Formula; Space group; Theory; Bulk modulus [GPa]
CsRb2I3; P-3m1, trigonal; PET-MAD-S 1.6 (machine-learned potential); 10
Mo2NiSi2; P4/mbm, tetragonal; HSE06 hybrid DFT; 242
BaSn2Ge2; I4/mmm, tetragonal; PET-OMat-S (machine-learned potential); 47
Zn2MnI6; P-31m, trigonal; rVV10; 22
Sc3Ir2Cu; Cmmm, orthorhombic; DFT (PBEsol); 149
AgPdIn2Bi2; F222, orthorhombic; PET-MAD-S 1.6 (machine-learned potential); 62
ordered In0.5Ga1.5AsBi; Amm2, orthorhombic; PET-MAD-S 1.6 (machine-learned potential); 48
AuRhO2; R-3m; DFT-LDA; 207